Calculated properties

## Ti$_3$TaGe$_2$Si$_6$ (space group #21), Ta$_{\mathrm{Ti}}^{×}$ defect (next to 4 Ge and 6 Si), 48-atom supercell, referenced to the pure elements
HSE06 results
remark: doubtful: it includes the strain energy of another functional's geometry
ΔE$_f$: 0.29 eV

## Ga$_5$AlN$_3$Sb$_3$ (space group #8), (0 1 0) facet, 11.1 Å thick
HSE06 results
calculated lowest direct bandgap: 1.837 eV

## magnesium cadmium mercury telluride (Mg$_4$Cd$_5$HgTe$_{10}$) (space group #21)
vdW-DF-cx results
remark: doubtful: it includes the strain energy of another functional's geometry
excess enthalpy over a mechanical mixture of I$\bar{4}$m2 Mg$_2$Cd$_3$Te$_5$ and I$\bar{4}$m2 Mg$_2$Hg$_3$Te$_5$: 0.013 meV per atom

## V$_3$NbCo$_2$ intermetallic (space group #123)
r2SCAN results
remark: doubtful
mean atomic volume: 13.3 Å3/atom

## RhPd$_2$In$_6$ intermetallic (space group #164), (11$\bar{2}$0) facet, 4.5 Å thick
r2SCAN results
workfunction: 4.29 eV

## ScAuZnIn (space group F-43m), (110) surface, 7.0 Å film
r²SCAN+SOC results
calculated band gap: 0.00 eV

## Nb$_5$V intermetallic (space group #12), (0 1 0) facet, 20.4 Å thick
PBEsol results
workfunction: 4.63 eV

## Ba$_2$PdZn$_3$Ga$_4$ intermetallic (space group #115), Ga$_{\mathrm{Zn}}^{×}$ defect (4-fold site), 30-atom host supercell
PBEsol results
DOS near E$_F$ (about ±0.4 eV): 0.494 states/eV per atom

## Ca$_2$Rh intermetallic (space group #225)
r²SCAN+SOC results
DOS near E$_F$ (about ±0.4 eV): 0.609 states/eV per atom

## Nb5Te (space group Cmmm)
HSE06 results
calculated band gap: 0.00 eV

## tungsten boride (W$_4$B$_3$) (space group #12), (1 1 0) facet, 11.8 Å thick
r2SCAN results
average nearest-neighbor distance: 2.050 Å
geometric slab thickness excluding atomic radii: 10.89 Å
shortest nearest-neighbor distance: 1.734 Å

## calcium tin nitride (Ca$_4$Sn$_2$N) (space group #141)
PET-OMAD-S (machine-learned potential) results
mean atomic volume: 23.8 Å3/atom